With DFT-HSE06, we obtain for glassy Ge40Si7Se53 (remark: a learned potential made the glass) a calculated gap without tail states of 1.997 eV.

Calculations on glassy Ge8Si11Sb25Te56 with DFT-HSE06 (remark: a learned potential made the glass) yield a calculated gap without tail states of 1.369 eV.

With DFT-HSE06, we obtain for glassy Ge10As15Sb10Te65 (remark: a learned potential made the glass) a calculated gap without tail states of 1.298 eV.

With DFT-HSE06, we obtain for glassy As25Sb5Te28.7Se41.3 (remark: a learned potential made the glass) a calculated gap without tail states of 1.734 eV.

Calculations on glassy Ge27Sb13Se31.8S28.2 with r2SCAN+D3 (remark: a learned potential made the glass) yield a calculated gap without tail states of 1.766 eV.

Calculations on glassy Ge24Si10Te66 with r2SCAN+D3 (remark: a learned potential made the glass) yield a calculated gap without tail states of 1.023 eV.

With DFT-HSE06, we obtain for glassy Si17Se83 (remark: a learned potential made the glass) a calculated gap without tail states of 2.531 eV.

Calculations on glassy Ga13Ge11Te76 with DFT-HSE06 (remark: a learned potential made the glass) yield a calculated gap without tail states of 1.244 eV.

With DFT-HSE06, we obtain for glassy As27Sb5Se35.4S32.6 (remark: a learned potential made the glass) a calculated gap without tail states of 2.389 eV.

Calculations on amorphous Ge32Sb9Si9Se32S18 with DFT-HSE06 (remark: a learned potential made the glass) yield a calculated gap without tail states of 1.884 eV.

With DFT-HSE06, we obtain for amorphous Si12Sb11Te77 (remark: a learned potential made the glass) a calculated gap without tail states of 1.311 eV.

With DFT-HSE06, we obtain for amorphous Ge24S61.6Te14.4 (remark: a learned potential made the glass) a calculated gap without tail states of 2.501 eV.